Computed values

Task: estimate the harmonic transition-state theory on optB88-vdW//rev-vdW-DF2 result for the reaction hfac* + NH3* → Hhfac* + NH2* on Ir(111) (Hhfac: hexafluoroacetylacetone (enol), hfac: hexafluoroacetylacetonate) (remark: the same calculation in rev-vdW-DF2 missed its lab check on barriers).
Answer: 300 °C reverse rate constant per site at unit coverages, log10(k/s⁻¹) 10.0

Task: estimate the PBEsol on HSE06 geometries result for a lattice vacancy complexed with a lattice vacancy (VSi–VSi) in diamond cubic Si (Fd-3m, No. 227) (charge +1, spin 1/2, about C2h symmetry, nucleus: Si with 4 Si at 2.35 to 2.37 Å, 5.91 Å from the atom with the most spin, mean of 4 alike) (remark: the ground state is unsure; not the lowest state that a search found; the isotropic part lacks core polarization).
Answer: ²⁹Si isotropic hyperfine coupling constant -6.88 MHz and A_dip(²⁹Si) (A∥ = A_iso + 2A_dip) -1.28 MHz

Task: estimate the PBEsol + transition-state theory with r²SCAN vibrations result for an Ir interstitial (Ir_i) in Al3Ir (P6_3/mmc, No. 194) (remark: the same calculation in r2SCAN missed its lab check on diffusion in compounds; a lower path may exist; may depend on the cell's size; may not be converged with the cell's size; the crystal distorts easily, so it may depend on the cell).
Answer: log10 D_defect (cm²/s) at 300 °C, in-plane (⊥ c) -10.4

Task: estimate the binary-encounter-Bethe (BEB) theory on Hartree-Fock orbitals with an ωB97M-V threshold result for gaseous Ni(EtCp)2 (name: bis(ethylcyclopentadienyl)nickel) (remark: not checked against measurements; Hartree-Fock's electronic state may differ from DFT's).
Answer: total electron impact ionisation cross-section at 8 eV 0.387 Å², total electron impact ionisation cross-section at 10 eV 1.47 Å², total electron impact ionisation cross-section at 12 eV 2.97 Å², total electron impact ionisation cross-section at 15 eV 5.68 Å², total electron impact ionisation cross-section at 20 eV 12.3 Å² and total electron impact ionisation cross-section at 30 eV 22.6 Å²

Task: estimate the r²SCAN+rVV10 result for Ir3 cluster adsorbed on monolayer MoS2 (most stable horizontal arrangement).
Answer: shortest Ir-Ir bond length in the cluster 2.68 Å, distance to the nearest surface S atom 2.16 Å, Bader charge transfer from the cluster to the support (positive when the cluster loses electrons) 0.26 e, net spin magnetization of the cluster by Hirshfeld partitioning 0.6 μ_B and E_adh, frozen free-cluster reference (positive = bound) 5.75 eV

Q: What does GGA-PBEsol give for the band of the O-H stretch of weakly hydrogen-bonded OH bonded to Si (2 modes per cell) at the reacting site before the step O-H* + SiMe3Cl → O-SiMe2Cl* + CH4 on α-cristobalite SiO2(101) slab bearing 4.9 single silanols (≡Si-OH) per square nanometer of surface (A_cell = 1.6 nm²) (remark: not checked against measurements; rough, from few k-points)?
A: The IIR per cell (in-plane, x + y) is 1100 km/mol.

Task: estimate the LAK + Boltzmann transport with a constant mean free path result for Zr3As2 (Pnma, No. 62) (crystal structure from r²SCAN, cell edges b, c, a in order of increasing length) (remark: the same calculation in r2SCAN missed its lab check).
Answer: apparent carrier concentration from the magnitude of the mean Hall coefficient at 295 K 2.07 ×10²² cm⁻³ and Hall mobility per nm of mean free path at 295 K 0.956 cm² V⁻¹ s⁻¹

Task: estimate the GGA-PBEsol result for cation-codoped polar orthorhombic Hf0.5Zr0.5O2 containing Sc (6.25% of cation sites) and W (3.12% of cation sites) (fully relaxed (zero stress), one Zr15Hf14Sc2WO64 SQS realization, single ferroelectric domain, Voigt axes 1 ∥ long lattice vector and 3 ∥ P counted from fluorite) (remark: not checked against measurements).
Answer: elastic stiffness constant C44 84 GPa, elastic stiffness constant C55 84 GPa and elastic stiffness constant C66 122 GPa

Q: What does r²SCAN+rVV10 give for one N2 molecule in amorphous Al2O3 (at one cell's bottleneck, centred 1.42 Å from the nearest atom of the undisturbed glass, closest contact N to Al 1.99 Å) (remark: a learned potential made the glass; bonds of the glass change; for the intact gas, which may also react with the glass; one of the path's saddles is unconfirmed, so the barrier may be too low; a lower path may be missing)?
A: The hop distance over the barrier is 1.0 Å, the Δr_max of the glass atoms (initial to final state of the jump) is 1.8 Å, the Em of that single hop from its higher-energy site (coarser settings) is 0.82 eV and the Em of that single hop from its lower-energy site (coarser settings) is 1.24 eV.

Q: What does PBE0-D3(BJ)/SMD//B3LYP-D4 give for the conversion of Br2 and GaCl2(NH2)(H2O) to NH2Br and GaBrCl2(H2O) in an aqueous medium (undissociated solutes at 1 mol L⁻¹ in pure water, no explicit solvent molecules) (remark: checked against only a few measurements)?
A: The Gibbs free energy of reaction at 25 °C is 32.3 kJ mol⁻¹.

Task: estimate the harmonic transition-state theory on r²SCAN+rVV10//rev-vdW-DF2 result for the reaction CCHC* → CHC* + C* on Rh(111) precovered with 4.0 CO per nm² (lateral cell area: 1.01 nm²) (remark: the same calculation in rev-vdW-DF2 missed its lab check on clean surfaces' barriers; the slab's lower magnetic state isn't used).
Answer: log10 of the forward rate constant in s⁻¹ at 200 °C 0.9, log10 of the forward rate constant in s⁻¹ at 300 °C 3.1, log10 of the forward rate constant in s⁻¹ at 400 °C 4.7 and 300 °C reverse rate constant per site at unit coverages, log10(k/s⁻¹) 2.4

Q: What does r²SCAN+rVV10 give for Mo on B's site in h-BN (P63/mmc) (remark: this charge state isn't settled)?
A: The minimum Mo–N interatomic distance in charge state 0 is 1.97 Å and the displacement of Mo from the lattice site in charge state 0 is 1.25 Å.